| formula | symmetry | method | cohesive energy by diffusion Monte Carlo [eV per atom] |
|---|---|---|---|
| Mg3P2 | Ia-3 | diffusion Monte Carlo on cohesion (with LDA's fixed nodes) | 3.09 |
| potassium diselenide (K2Se2) | P-62m | diffusion Monte Carlo on cohesion (with LDA's fixed nodes) | 2.84 |